{"compound": "interstitial H in amorphous In-Ga-Zn oxide (In:Ga:Zn = 3:1:2)", "system": "charge +1, as a hydroxyl whose O is bonded to Zn at 2.07 Å, In at 2.12 Å, with the next O 1.83 Å from H", "method": "r2SCAN", "remark": "a learned potential made the glass; this method's wavenumbers just missed their lab check", "harmonic wavenumber of the O–H stretching mode [cm⁻¹]": 3417, "O-H bond length [Å]": 0.981, "QB(H) [e]": 0.60}
{"compound": "monoclinic HfO2", "space_group": "P21/c", "system": "C on O's site, charge +3, spin 1/2, on the O site with 3 Hf at a mean 2.08 Å, about C1 symmetry, nucleus: O with 1 C at 1.38 Å and 2 Hf at 2.20 Å, 1.38 Å from the atom with the most spin", "method": "PBEsol on HSE06 geometries", "isotropic ¹⁷O HFCC [MHz]": -4.65, "anisotropic ¹⁷O hyperfine coupling constant b (A∥ = a + 2b) [MHz]": -18.6, "eQV_zz/h at the ¹⁷O nucleus [MHz]": -6.82, "atomic spin population (Voronoi partitioning) [electrons]": 0.114}
{"compound": "single Ir adatom on the Al(111) surface", "method": "RPBE", "remark": "the same calculation in r2SCAN+rVV10 missed its lab check on barriers; the adatom is metastable, as it's lower once it enters or rearranges the surface", "hopping barrier along the easiest diffusion direction [eV]": 0.186, "exchange-mechanism migration barrier of the adatom at the surface [eV]": 0.226}
{"compound": "Sb dissolved interstitially in a-SiCN:H with 39% H", "system": "charge state -1, averaged over the lowest-energy site in each cell", "method": "r2SCAN", "remark": "this method missed its lab check; the glass is a bond-switching model", "dNN of Sb [Å]": 2.08}
{"compound": "gas-phase dissociation SiMe3(NMe2)⁺ → SiMe2(NMe2)⁺ + CH3", "method": "ωB97M-V//ωB97X-D3(BJ)", "remark": "not checked against measurements", "dissociation energy at 0 K [eV]": 1.73}
{"compound": "gas-phase dissociative ionization e⁻ + Si(vinyl)Cl → Si(vinyl) + Cl⁺ + 2 e⁻", "method": "B2GP-PLYP-D3(BJ)//ωB97X-D3(BJ)", "remark": "not checked against measurements", "Eth (thermochemical, 0 K) [eV]": 17.40}
{"compound": "process that consumes Mo(CH2CHCH2)4(g) and 2 H2(g) and evolves 6 C2H4(g) per atom of solid molybdenum deposited", "method": "ωB97M-V with measured sublimation enthalpies", "remark": "this method missed its lab check", "ΔrH(298 K) [eV]": -0.59}
{"compound": "amorphous 2:1:1 indium-gallium-zinc oxide", "system": "O atom (bonded to 2 In, 1 Ga and 1 Zn at 2.04 to 2.11 Å), melt-quench model no. 3, without defects", "method": "r2SCAN", "remark": "such values missed their lab check; a learned potential made the glass", "electric quadrupole coupling constant C_Q of the O-17 nucleus [MHz]": 3.16, "electric field gradient asymmetry parameter": 0.50}
{"compound": "polar orthorhombic (Pca21) ZrO2 with Ba on 9.38% of the cation sites and compensating vacancies on 4.69% of the O sites", "system": "stress-free, one quasi-random Zr29Ba3O61 cell, single domain, axis 1 the long one and 3 along the polarization as counted from fluorite", "method": "r2SCAN", "remark": "not checked against measurements; the polar phase is strongly distorted", "e33 [C/m²]": -1.04, "e31 [C/m²]": -0.28, "e32 [C/m²]": -1.17, "e15 [C/m²]": 0.19, "e24 [C/m²]": 0.44}
{"compound": "dissociation of Ta(NH3)Br4* into Ta(NH3)Br3* and Br* on N-terminated ε-TaN(10-11)", "method": "harmonic transition-state theory on r2SCAN+rVV10//rev-vdW-DF2", "remark": "the same calculation in rev-vdW-DF2 missed its lab check on barriers", "log10(k1/s⁻¹), forward step, T = 200 °C": 12.2, "log10(k1/s⁻¹), forward step, T = 300 °C": 12.2, "log10(k1/s⁻¹), forward step, T = 400 °C": 12.2, "log10 of the reverse reaction rate per site in s⁻¹ at unit coverages and 300 °C": -0.1}
{"compound": "amorphous Ga-Zn oxide (Ga:Zn = 5:1)", "system": "Ga atom (bonded to 4 O; 2.79 Å from the defect) at interstitial H (charge +1; as a hydroxyl; nearest metals Ga at 2.3 Å, Ga at 2.4 Å, Zn at 2.4 Å, Ga at 2.7 Å and Ga at 2.8 Å)", "method": "r2SCAN", "remark": "not checked against measurements; a learned potential made the glass; without the cell's charged background, about 0.2 eV higher per unit of positive charge; with the core hole its sign may differ", "ΔEB(Ga 1s, initial state) with respect to the pristine-film Ga average [eV]": 0.11, "Ga 1s binding energy shift in the initial-state approximation, relative to the same atom without the defect [eV]": -0.07}
{"compound": "amorphous Al2O3 surface with an OH density of 7.2 nm⁻²", "system": "reaction O-H* + SiMe2(nBu)(NMe2) → O-SiMe2(nBu)* + HNMe2 (SiMe2(nBu)(NMe2) = butyl(dimethylamino)dimethylsilane), slab cell with a surface area of 2.22 nm²", "method": "rev-vdW-DF2//r2SCAN+rVV10", "remark": "not checked against measurements; one patch of a glass that a learned potential made; the slab has a lower form", "reaction energy from the separated reactants to the adsorbed products [eV]": -1.44, "energy of the separated products relative to the separated reactants [eV]": -1.07, "energy cost of desorbing the volatile by-product [eV]": 0.37}
{"compound": "amorphous 5:1:6 indium-gallium-zinc oxide", "system": "In atom (bonded to 5 O at 2.03 to 2.26 Å), melt-quench model no. 3, without defects", "method": "HSE06 on r2SCAN geometries", "remark": "such values missed their lab check, which had only other elements; a learned potential made the glass", "indium-115 quadrupolar coupling C_Q [MHz]": 297}
{"compound": "H_i point defect near the interface of a-HfO2 on a-InGaZn4O7", "system": "3.4 Å deep in the amorphous InGaZn4O7 measured from interface #1, number of bonds: 1 to O for charge +1 e, 2 to Zn for charge -1 e", "method": "TASK", "remark": "one site in one model; shallow levels aren't counted", "thermodynamically stable charge state for all Fermi levels in the gap of amorphous InGaZn4O7 [e]": 1}
{"compound": "Si-C bond breaking by acid hydrolysis (H3O⁺, aqueous) in the SiF3-CH3 cluster model of a low-dielectric-constant organosilicate", "system": "1 further explicit water, etchant at 1 mol/L, associative path", "method": "PBE0-D3(BJ)/SMD//B3LYP-D4", "remark": "this method missed its lab check; with so few waters the separated reactants lie too high, so the etchant seems too reactive", "ΔG(separated reactants → reactant complex) at 25 °C [kJ mol⁻¹]": 33.7, "Gibbs free energy change for forming the intermediate adduct from the separated reactants at 25 °C [kJ mol⁻¹]": 84.8, "Gibbs energy of the second transition state relative to the separated reactants (Si-O forms, Si-C breaks and H transfer, 25 °C) [kJ/mol]": 201.3}
{"compound": "gas-phase ion-pair formation e⁻ + TaCl3(OiPr) → TaCl2(OiPr)⁺ + Cl⁻ + e⁻", "method": "ωB97M-V//ωB97X-D3(BJ)", "remark": "not checked against measurements", "Eth (thermochemical, 0 K) [eV]": 7.46}